Simulation summary

compound & symmetry & case & method & remark & result \\
\hline
zincblende InP & - & O in an interstitial position, charge 0 & r2SCAN & - & Bader charge of In (one atom 3.5 Å from the defect's centre) 0.78 e; Bader charge of P (one atom 3.7 Å from the defect's centre) -0.81 e; Bader charge of In (one atom 3.8 Å from the defect's centre) 0.84 e; Bader charge of P (one atom 3.8 Å from the defect's centre) -0.81 e; Bader charge of In (one atom 3.9 Å from the defect's centre) 0.84 e; Bader charge of P (one atom 3.9 Å from the defect's centre) -0.83 e \\
H_i defect in amorphous In-Zn oxide, cation ratio In:Zn = 1:5 & - & mean over samples & HSE06 + transition-state theory with r²SCAN prefactors & a learned potential made the glass; the activation energy is too high, to judge by measurements & activation energy of the defect's diffusivity (charge +1, 100 to 400 °C) 1.13 eV \\
polar orthorhombic Hf$_{0.5}$Zr$_{0.5}$O$_{2}$ (space group 29) with cation-site Ga at 6.25% and compensating O vacancies on 1.56% of the O sublattice & - & (001) film at -2% biaxial strain, one quasi-random Hf15Zr15Ga2O63 cell, lowest unconstrained path found for polarization reversal in 32 formula units & r2SCAN & not checked against measurements; the path passes a structure below both polar states & switching barrier 33.2 meV per formula unit \\
ZnGaInO$_{4}$ & P2/m & Ga-N pair ($\mathrm{Ga_{Zn}}$–$\mathrm{N_{O}}$), Ga and Zn ordered in rows, charge +1, spin 1/2, on the O site with 2 Ga and 2 Zn at a mean 2.03 Å, about Cs symmetry, nucleus: O with 1 Ga at 1.91 Å and 3 In at 2.20 to 2.21 Å, 2.8 Å from the atom with the most spin & HSE06 & - & net p spin on the atom (in its PAW sphere) 0.024 electrons \\
epitaxial Re strained to the in-plane lattice of W(100) & - & - & PBEsol & the same calculation in r2SCAN+rVV10 missed its lab check on wetting & energy per atom to add monolayer 1 from the unstrained bulk metal (negative if it wets) -0.33 eV; energy per atom to add monolayer 2 from the unstrained bulk metal 0.33 eV; energy per atom to add monolayer 3 from the unstrained bulk metal 0.20 eV; change in surface energy from the first monolayer, against the bulk metal -0.53 J/m²; binding energy per atom of the first monolayer against free atoms (positive if bound) 9.11 eV; energy per atom to bury the first monolayer under the substrate's top layer 0.33 eV \\
dissociation of cyclo[CH$_{2}$CH$_{2}$CHCHCH]* into CpH* and H* on the W(110) surface & - & - & optB88-vdW//rev-vdW-DF2 & not checked against measurements & reaction energy (each species adsorbed separately) -0.60 eV \\
PbAl$_{5}$Ba$_{5}$ & P-6m2 & r2SCAN structure & PBEsol & - & mean Fermi velocity 4.47 ×10⁵ m/s \\
bare cubic TaN(100), distorted & - & surface Ta atom (bonded to 5 N, and to O of the adsorbate; 0.6 Å below the adsorbate-free surface's top heavy atom) beside intact adsorbed MeOH, coverage 0.65 per nm² & RPBE ΔSCF on r²SCAN+rVV10 geometries & its lab check passed, but had no case like this; the thin slab distorts; the surface is metastable, as it has a lower form; the slab is probably too thin, so it may be 0.4 eV off; its calibration, in a metal, may not carry over & core-level Ta 4f7/2 binding energy (from the Fermi level, calibrated to one measured line) 23.80 eV \\